monoclinic Ba₂CrPaS₆ in No. 14 by DFT (r2SCAN) → volume 25 Å³ per atom
VGeAs in P4/nmm by DFT (r2SCAN) → nearest neighbours (Ge–Ge) 2.46 Å, nearest neighbours (V–As) 2.62 Å
K3VO2S2 in P21/c by DFT (r2SCAN) → mean electron mass 3.40 electron masses
rhombohedral Mg₂MnPuO₆ in No. 146 by r²SCAN+U shifted to the HSE06 gap → refractive index at 589 nm (across c) 2.59, refractive index at 589 nm (along c) 2.75